DFT results

Q: What does r²SCAN+SOC give for 2H-copper gallium oxide (space group P63/mmc, No. 194) (remark: The undoped crystal's own electrons and holes change the coefficient by 10 μV/K or more up to 10¹⁸ per cm³ at 900 K, and the second set's often at heavier doping and lower temperature too. Those values hang on the gap, and on giving electrons and holes the same relaxation time. r2SCAN usually makes a gap too narrow. HSE06 gives these bands a gap of 2.44 eV)?
A: The undoped Seebeck coefficient (a, 900 K) is -282 μV/K and the undoped Seebeck coefficient (c, 900 K) is -642 μV/K.

Task: estimate the r²SCAN+SOC result for niobium dioxide (space group P2/c, No. 13) (remark: The undoped crystal's own electrons and holes change the coefficient by 10 μV/K or more up to 10²¹ per cm³ at 300 K, up to 10²¹ at 600 K and up to 10²¹ at 900 K, and the second set's often at heavier doping and lower temperature too. Those values, of which some even have their sign reversed, hang on the overlap, and on giving electrons and holes the same relaxation time. r2SCAN can close a real gap).
Answer: undoped Seebeck coefficient (300 K) 8 μV/K, undoped Seebeck coefficient (600 K) 1 μV/K and undoped Seebeck coefficient (900 K) -5 μV/K